Calculated properties

C11H9N3O2S (space group P21)
functional: r2SCAN+rVV10
electric field gradient Vzz at S: 16.4 ×10²¹ V/m²
asymmetry parameter of the electric field gradient at S: 0.56
magnitude of CQ(S): 27.5 MHz
position of the highest-frequency peak in the sulfur NQR spectrum: 14.4 MHz

Ba2Rh (space group P-3m1)
functional: r2SCAN+rVV10
electric field gradient Vzz at Ba: 4.07 ×10²¹ V/m²
asymmetry parameter of the electric field gradient at Ba: 0.00
magnitude of CQ(Ba): 23.2 MHz
position of the highest-frequency peak in the barium NQR spectrum: 11.6 MHz
electric field gradient Vzz at Rh: -2.80 ×10²¹ V/m²
asymmetry parameter of the electric field gradient at Rh: 0.00

RuPd2Al3 (space group P4/mmm)
functional: r2SCAN
electric field gradient Vzz at Ru: 2.95 ×10²¹ V/m²
asymmetry parameter of the electric field gradient at Ru: 0.00
magnitude of CQ(Ru): 32.8 MHz
position of the highest-frequency peak in the ruthenium NQR spectrum: 9.83 MHz
electric field gradient Vzz at Pd: -3.05 ×10²¹ V/m²
asymmetry parameter of the electric field gradient at Pd: 0.00

K2PbP2O7 (space group P-1)
functional: r2SCAN
electric field gradient Vzz at Pb: -8.15 ×10²¹ V/m²
asymmetry parameter of the electric field gradient at Pb: 0.87